First-principles data

SrTlIn in P63mc by DFT (r2SCAN) → ρ 7.38 g/cc, E_hull (compound itself excluded from the hull) 6 meV atom⁻¹, cohesion energy 2.62 eV/atom, density of states at the Fermi level 0.14 per eV per atom
MgPd2Sn2 in P-3m1, wavelength: 633, thickness: 10 by DFT (r2SCAN) → C* 4, α_sol (flat surface) 44 %, visible light transmittance of a film 10 nm thick 19 %, hyperbolic window width ΔE 0.00 eV, ΔR between polarizations at 633 nm 5 points
ZrBeSi in P63/mmc by PBEsol, Reuss's bound at 300 K → Reuss-averaged bulk modulus at 300 K (PBEsol) 141 GPa
NaN3 in I4/mcm by DFT (r2SCAN) → electronic dielectric constant 2.71, minimum optical vibrational frequency 127 cm^-1, maximum zone-center phonon frequency with LO-TO splitting 2196 cm^-1, reciprocal effective permittivity for polarons (1/ε∞ − 1/ε0) 0.230 [measured: NaN3 (R-3m): electronic permittivity 2.2]